Simulation summary

Calculations on the ligand redistribution SiBr₄(g) + AlH₃(g) → SiHBr₃(g) + AlH₂Br(g) with ωB97X-D3(BJ) yield a Si-H distance (new bond in the first product) of 1.47 Å, a Si-H Mayer bond order (new bond in the first product) of 0.94, a Hirshfeld charge on the Si in the first product of 0.28 e, a Al-Br distance (new bond in the second product) of 2.25 Å, a Al-Br Mayer bond order (new bond in the second product) of 1.18 and a Hirshfeld charge on the Al in the second product of 0.49 e.
With r2SCAN+rVV10, we obtain for In adatom on free-standing 1L 1H-WSe₂ with one V_W point defect (at its deepest site) a height above the sheet's mid-plane of 0.00 Å, a Bader charge of In of 1.20 e, a Hirshfeld moment of In of 0.09 μB, a net spin moment of 3 μB and a shortest In-Se distance of 2.68 Å.
With r2SCAN+rVV10, we obtain for a slab model of the monoclinic HfO₂ (001) surface (P21/c, free-standing, 6 cation layers) (with 2 × (O replaced by NH) on each face per 26 Å² cell) (remark: not checked against measurements) a mean cation Bader charge in cation layer 1 (counted from the surface, mean of both faces) of 2.51 e, a mean cation Bader charge in cation layer 2 (counted from the surface, mean of both faces) of 2.62 e and a mean cation Bader charge in cation layer 3 (counted from the surface, mean of both faces) of 2.65 e.
Calculations on the boron–indium complex (B(Si)–In(Si)) in diamond cubic elemental silicon (charge -1, spin 1/2, about C3v symmetry, nucleus: Si with 4 Si at 2.36 Å, 5.69 Å from the atom with the most spin, mean of 3 alike) with DD-PBE0 on HSE06 geometries yield a net spin on the atom (in its Voronoi cell) of 0.013 electrons.